First-principles data

Compound, Symmetry, Case, Functional, Remark, Result
Sb4As3Br3, P-1, "V_Sb^0 (site 2 of 2), 40-atom cell, from the pure elements", r²SCAN, doubtful: it includes the strain energy of another functional's geometry, defect formation energy 0.17 eV
Co8Si2VGe, Pm, -, GGA-PBEsol, -, density 8.524 g/cm³; mean distance to the nearest neighbour 2.318 Å; lattice constant a 4.841 Å; lattice constant b 3.689 Å; lattice constant c 7.107 Å; β of the conventional cell 91.67 °
LaPd2AsP, I4mm, -, GGA-PBE, -, density of states within about 0.4 eV of the Fermi level 0.323 states/eV per atom
Sn2GeSe6, P-31m, "sheet, 1 layer", PBE+D3(BJ), -, electron affinity 5.34 eV